rev-vdW-DF2 predicts that chromium iron chloride (CrFeCl4) (Cm) ((001) biaxial strain, ε∥ = +2.4%, ε⊥ = 0) has a mean distance to the nearest neighbour of 2.435 Å, a shortest distance from Fe to its first shell of neighbours of 2.472 Å and a longest distance from Fe to its first shell of neighbours of 2.533 Å.
DFT-PBE predicts that SnGe2Si3N8 (Pm) (+2% axial strain along [010] at fixed cross-section) has a mean distance to the nearest neighbour of 1.800 Å, a shortest distance from Sn to its first shell of neighbours of 1.983 Å and a longest distance from Sn to its first shell of neighbours of 2.030 Å.
DFT-PBEsol predicts that niobium tungsten molybdenum carbide (NbW4MoC6) (P-6m2) ((0001) biaxial strain, ε∥ = -3%, ε⊥ = 0) has a mean distance to the nearest neighbour of 2.149 Å, a shortest distance from W to its first shell of neighbours of 2.129 Å and a longest distance from W to its first shell of neighbours of 2.171 Å.
DFT-PBE predicts that lanthanum indium nitride (La3InN) (Pm-3m) (keeping the Gd3InN lattice) has a mean distance to the nearest neighbour of 2.645 Å and a mean distance from the La site to its 2 nearest neighbours of 2.443 Å.
DFT-PBEsol predicts that niobium zirconium oxide (NbZrO4) (P-4m2) (remark: doubtful) has a mean distance to the nearest neighbour of 2.051 Å and a mean distance from the Nb site to its 4 nearest neighbours of 2.036 Å.
DFT (r2SCAN) gives tantalum germanide (Ta5Ge3) (I4/mcm) ((001) biaxial strain, ε∥ = +1%, ε⊥ = 0) a mean distance to the nearest neighbour of 2.651 Å, a shortest distance from Ta to its first shell of neighbours of 2.601 Å and a longest distance from Ta to its first shell of neighbours of 3.161 Å.
DFT-PBEsol gives magnesium sulfide (MgS) (P6_3mc) ((0001) biaxial strain, ε∥ = +2%, ε⊥ = 0) a mean distance to the nearest neighbour of 2.473 Å, a shortest distance from Mg to its first shell of neighbours of 2.465 Å and a longest distance from Mg to its first shell of neighbours of 2.484 Å.
DFT-PBEsol gives GeSi4C5 (P3m1) (keeping the SnSi4C5 lattice) a mean distance to the nearest neighbour of 1.939 Å and a mean distance from the Ge site to its 4 nearest neighbours of 1.988 Å.
DFT-PBEsol gives CoAg2 (P-3m1) (on the lattice of CoCu2) a mean distance to the nearest neighbour of 2.458 Å and a mean distance from the Ag site to its 12 nearest neighbours of 2.511 Å.
DFT-PBE gives vanadium cobalt germanide (VCo2Ge) (Fm-3m) (keeping the VCo2Si lattice) a mean distance to the nearest neighbour of 2.461 Å and a mean distance from the Ge site to its 8 nearest neighbours of 2.461 Å.
DFT-PBEsol predicts that cubic RbCdF3 (Pm-3m) (on the lattice of CsCdF3) has a mean distance to the nearest neighbour of 2.421 Å and a mean distance from the Rb site to its 12 nearest neighbours of 3.162 Å.
DFT-PBE gives cubic SrTiO3 (Pm-3m) ((001) biaxial strain, ε∥ = -4.5%, ε⊥ = 0) a mean distance to the nearest neighbour of 2.056 Å, a shortest distance from Ti to its first shell of neighbours of 1.882 Å and a longest distance from Ti to its first shell of neighbours of 1.971 Å.